With DFT-LDA, we obtain for monoclinic Y6In2GaP3 (C2/m, No. 12) (biaxially strained by +1% in the (010) plane, cell otherwise fixed) a density of states N(E) averaged over approximately EF ± 0.4 eV of 0.524 states/eV per atom.

Calculations on tetragonal ordered Ca0.5Sr1.5Zn (P4mm, No. 99) with SevenNet-0 (machine-learned potential) yield an E_form of -0.2 eV atom⁻¹.

With MACE-MPA-0 (machine-learned potential), we obtain for monoclinic Ti2Bi5Se12 (C2/m, No. 12) a cell volume per atom of 28 Å³/atom.

With SevenNet-l3i5 (machine-learned potential), we obtain for tetragonal NbTiGe (I4/mmm, No. 139) an arithmetic mean of the Voigt and Reuss shear moduli of 55.95 GPa, a Young's modulus (Voigt–Reuss–Hill average) of 151.5 GPa, a C11 of 199.6 GPa, a C12 of 151.3 GPa, a C13 of 153.1 GPa and a C33 of 260.4 GPa.

Calculations on tetragonal LaTi5Al4 (P4/mmm, No. 123) with r2SCAN meta-GGA yield a density of states N(E) averaged over approximately EF ± 0.2 eV of 1.000 states/eV per atom.

When CdSe (P63mc) is measured, the band gap is 1.7 eV (300 K). Calculations on orthorhombic cadmium selenide (CdSe) (Pmmn, No. 59) with DFT (PBEsol) yield a computed min. direct gap of 0.622 eV.

With DFT (PBEsol), we obtain for cubic SrZn3O4 (Pm-3m, No. 221) a lowest q = 0 optical phonon frequency ν_opt (minus sign if imaginary) of -183.9 1/cm.

With DFT-LDA, we obtain for Ta2AsPO10 (P-4m2) a computed energy gap of 3.3 eV.